Simulation summary

Compound, System, Theory, Remark, Result
bare (-111)-oriented monoclinic HfO2 surface, "ordered monolayer of the carboxylic acid C13H10O2 (R-COOH → RCOO* + H*, R = biphenyl-4-yl, H* on a surface anion)", rev-vdW-DF2, "not checked against measurements; a small difference, which magnifies errors", "reaction energy per added molecule (on going from 2.29 to 4.58 per nm², negative if favourable) -2.4 eV"
bare (0001)-oriented α-Al2O3 substrate, "ordered monolayer of the alcohol C12H26O (R-OH → RO* + H*, R = dodecyl, H* on a surface anion)", optB88-vdW on rev-vdW-DF2 geometries, "not checked against measurements; a small difference, which magnifies errors", "reaction energy per added molecule (on going from 2.56 to 3.41 per nm², negative if favourable) -3.3 eV; reaction energy per added molecule (on going from 3.41 to 5.11 per nm², negative if favourable) -2.9 eV"